When BaO(100) with a Pt(100) overlayer is calculated with r2SCAN+rVV10, the shortest distance across is 2.21 Å and the interface dipole is 4.09 eV.
When BP(100) with a ThSe(100) overlayer, coincidence cell 2 is calculated with r2SCAN+rVV10, the shortest distance across is 2.60 Å.
When Fm-3m Pd(111) on P63mc BeO(0001)A is calculated with r2SCAN+rVV10, the shortest distance across is 2.52 Å and the interface dipole is 1.17 eV.
When AlN(0001)A with a Sn(110) overlayer, coincidence cell 2 is calculated with r2SCAN+rVV10, the shortest distance across is 2.17 Å and the interface dipole is 1.98 eV.
When Fm-3m ZrB12(110) on Pna21 MgSiN2(010) is calculated with r2SCAN+rVV10, the shortest distance across is 1.45 Å and the interface dipole is 1.95 eV.
When cubic C(100) with a SrTiO3(100) overlayer is calculated with r2SCAN+rVV10, the shortest distance across is 1.41 Å.
We ran r2SCAN+rVV10 on Fm-3m LiBr(100) on Imma Zn2SnO4(001) [spinel (100)] and found that its shortest distance across is 1.90 Å.
We ran r2SCAN+rVV10 on ScTaO4(010) with an Au(111) overlayer and found that its shortest distance across is 2.50 Å and its interface dipole is 0.589 eV.